Simulation summary

With r2SCAN+rVV10, we obtain for wurtzite-structure AlN containing 4.17 at.% gallium and 4.17 at.% gadolinium relative to total cations (zero pressure, one Al44Ga2Gd2N48 SQS) a calculated density of 3.740 g/cc, an effective polar phonon frequency normal to the c axis of 649 cm⁻¹ and an effective polar phonon frequency along c of 594 cm⁻¹.
With r2SCAN+rVV10, we obtain for tetragonal (P42/nmc) HfO2 co-doped with 6.25 at.% Al and 3.12 at.% Mo (cation basis) (zero pressure, one Hf29Al2MoO64 SQS) (remark: the tetragonal cell is distorted, and is tetragonal only on average) a calculated density of 9.922 g/cc and an effective polar vibrational mode frequency of 241 cm⁻¹.
With rev-vdW-DF2, we obtain for solid Cr(C8H10O2)(CO)3 (C8H10O2 has SMILES COc1cccc(OC)c1) (Pnma molecular crystal, 8 f.u. per primitive cell) (remark: the volume may be wrong, to judge by measurements) a calculated density of 1.677 g/cc, a minimum cell length of 11.802 Å, a median(a, b, c) of 13.327 Å, a maximum lattice parameter, max(a, b, c) of 13.812 Å and a lowest zone-center optical phonon frequency of 19 cm⁻¹.
Calculations on solid Fe(C14H14O) (C14H14O has SMILES CC(CC([O-])=C1C=CC=C1)c1cc[cH-]c1) (crystallizing as discrete molecules in P212121, with Z = 4 for the primitive cell) with rev-vdW-DF2 yield a calculated density of 1.605 g/cc, a minimum cell length of 5.696 Å, a median(a, b, c) of 13.532 Å, a maximum lattice parameter, max(a, b, c) of 13.648 Å and a lowest zone-center optical phonon frequency of 19 cm⁻¹.
With PBEsol, we obtain for Ni54Al36C10 in amorphous form (generated by melt quenching) (remark: some light atoms bonded to each other; not fully relaxed; a learned potential made the glass) a mass per unit volume of 6.23 g/cc.
With PBEsol, we obtain for amorphous Ni48Al12O40 (melt-quenched, begun with parallel moments) (remark: its elements have begun to separate, so it may depend on the cell's size; a learned potential made the glass) a mass per unit volume of 5.79 g/cc.
Calculations on randomly placed Zr atoms on Mo sites in Mo (space group Im-3m) (12.0 per 100 lattice sites) with PBEsol yield a theoretical density of 10.0 g/cc and a volumetric strain with respect to the ideal crystal with an equal number of sites (error bar of at least 0.5 percentage points) of 3.6 %.
Calculations on randomly distributed Ag_Rh substitutional defects in Rh (space group Fm-3m) (c = 12.0/100 per lattice site) with PBEsol yield a theoretical density of 12.4 g/cc and a volumetric strain with respect to the ideal crystal with an equal number of sites (error bar of at least 0.5 percentage points) of 2.7 %.
Calculations on cation–anion codoped Pca2₁ ZrO2 (Y on 3.12% of cation sites, H on 1.56% of anion sites) (zero pressure, one Zr31YO63H SQS) with r2SCAN+rVV10 yield a calculated density of 5.987 g/cc and an effective polar vibrational mode frequency of 308 cm⁻¹.
Calculations on solid V(C5H5)2F (molecular crystal, space group P2/c, 4 formula units per primitive cell) with rev-vdW-DF2 yield a calculated density of 1.588 g/cc, a unique-axis length of 6.343 Å and a lowest zone-center optical phonon frequency of 19 cm⁻¹.